Hf$_{2}$TeO$_{6}$ [P2$_{1}$/c] was studied in r2SCAN+rVV10, where its ρ$_{calc}$ equals 8.73 g/cm3, its energy relative to competing phases equals 27 meV atom⁻¹ and its E$_{coh}$ equals 6.59 eV per atom.
Zn2ZrS4 [Pnnm] was studied in r2SCAN+rVV10, where its ρ$_{calc}$ equals 4.04 g/cm3, its energy relative to competing phases equals 23 meV atom⁻¹ and its E$_{coh}$ equals 4.40 eV per atom.